Computed values

1. Sr2FeCuSn4 in Amm2: r2SCAN meta-GGA (remark: metallic, and in good metals electrons carry most of the heat) bulk over shear modulus 1.84, longitudinal sound speed 3.84 km/s, transverse sound speed 2.16 km/s, mean sound speed 2.40 km/s, Debye temperature 242 K, minimum lattice thermal conductivity 0.52 W/(m K)
2. tetragonal ScNiIrSi$_3$ in I4/mmm, No. 139: r2SCAN meta-GGA (remark: metallic, and in good metals electrons carry most of the heat) bulk over shear modulus 1.76, longitudinal sound speed 6.50 km/s, transverse sound speed 3.69 km/s, mean sound speed 4.11 km/s, Debye temperature 496 K, minimum lattice thermal conductivity 1.3 W/(m K)
3. Sr5Ga2Ge in I4/mcm: r2SCAN meta-GGA (remark: metallic, and in good metals electrons carry most of the heat) bulk over shear modulus 1.86, longitudinal sound speed 3.50 km/s, transverse sound speed 1.96 km/s, mean sound speed 2.18 km/s, Debye temperature 200 K, minimum lattice thermal conductivity 0.39 W/(m K)
4. orthorhombic Ti$_3$CuN in Cmcm, No. 63: r2SCAN meta-GGA (remark: metallic, and in good metals electrons carry most of the heat) bulk over shear modulus 1.85, longitudinal sound speed 7.31 km/s, transverse sound speed 4.10 km/s, mean sound speed 4.56 km/s, Debye temperature 577 K, minimum lattice thermal conductivity 1.6 W/(m K)
5. Ta2VO6 in P-31m: r2SCAN+U bulk over shear modulus 1.83, longitudinal sound speed 5.54 km/s, transverse sound speed 3.12 km/s, mean sound speed 3.47 km/s, Debye temperature 454 K, minimum lattice thermal conductivity 1.3 W/(m K)
6. tetragonal Cr$_3$CoIr$_4$ in I4/mmm, No. 139: r2SCAN meta-GGA (remark: metallic, and in good metals electrons carry most of the heat) bulk over shear modulus 1.51, longitudinal sound speed 5.50 km/s, transverse sound speed 3.26 km/s, mean sound speed 3.62 km/s, Debye temperature 454 K, minimum lattice thermal conductivity 1.2 W/(m K)
7. Hg3S2I2 in Imma: r2SCAN+rVV10 bulk over shear modulus 3.07, longitudinal sound speed 2.16 km/s, transverse sound speed 1.03 km/s, mean sound speed 1.16 km/s, Debye temperature 110 K, minimum lattice thermal conductivity 0.24 W/(m K)
8. monoclinic Zr$_2$Ni$_2$P$_3$ in C2/m, No. 12: r2SCAN meta-GGA (remark: metallic, and in good metals electrons carry most of the heat) bulk over shear modulus 1.99, longitudinal sound speed 6.60 km/s, transverse sound speed 3.62 km/s, mean sound speed 4.03 km/s, Debye temperature 486 K, minimum lattice thermal conductivity 1.3 W/(m K)